DFT results

Formula; Case; Theory; Remark; Result
t-HfO2 (001) slab in vacuum (P42/nmc, 6 cation layers); indexed on a 3.6 × 3.6 × 5.2 Å cell, with 1 HCl taken up on each face per 25 Å² cell; r²SCAN+rVV10; "not checked against measurements; the film left that phase as it relaxed, and what it became depends on the search; sensitive to the arrangement of H; the k-mesh can miss a band edge"; "ionisation energy I measured to the upper of the slab's two vacuum levels 7.91 eV; ionization potential (IP) at the face with the lower vacuum level 7.68 eV; electron affinity (EA) at the higher-vacuum-level face 3.81 eV; electron affinity relative to the lower of the film's two vacuum levels 3.58 eV; calculated band gap Eg (counting any surface states) 4.10 eV"
a free-standing (100) film of 8 cation layers cut from tetragonal (P42/nmc) ZrO2; indexed on a 3.6 × 3.6 × 5.2 Å cell, at -3% biaxial strain, bare; r²SCAN+rVV10; "not checked against measurements; the film left that phase as it relaxed, and what it became depends on the search; the k-mesh can miss a band edge"; "ionization energy averaged over both surfaces 6.38 eV; depth of the conduction band minimum below the vacuum level, averaged over both faces 2.79 eV; calculated band gap Eg (counting any surface states) 3.58 eV"